Q: What does B3LYP give for LaCu₁₆Zn₇AlGe₇S₃₂ (space group Cm)?
A: The cell volume per atom is 20.3 Å^3/atom.

Q: What does r²SCAN+rVV10 give for CsPrBr₄ (space group P4/nbm)?
A: The average electron effective mass is 1.13 m0.

Task: estimate the the study of adsorption in HSE06+D4 (starting from r²SCAN's structures) result for the (010) surface of ZnGeMoO6 (space group Pbcn) (slab: large).
Answer: OH adsorption energy (HSE06+D4) 2.41 eV

Task: estimate the r2SCAN result for the (1 3 1) surface plane of Ba₃Pt₇Au₈ (space group Cmmm).
Answer: E_surf 1.21 J/m²